α-quartz silicon dioxide, lithium interstitial defect next to an aluminum dopant on a silicon site, charge +1, spin 1/2, about C1 symmetry, nucleus: Li with 4 O at 1.93 to 2.00 Å, 1 Al at 2.58 Å and 1 Si at 2.59 Å, part of the defect, 3.8 Å from the atom with the most spin by DFT-HSE06 (remark: HSE06, which gave the structure, may spread the hole too far) => ⁷Li Fermi contact coupling A_iso -0.46 MHz, dipolar HFCC A_dip of ⁷Li (A∥ = A_iso + 2A_dip) 0.52 MHz, CQ(⁷Li) 0.09 MHz, local spin population from Voronoi analysis 0.000 electrons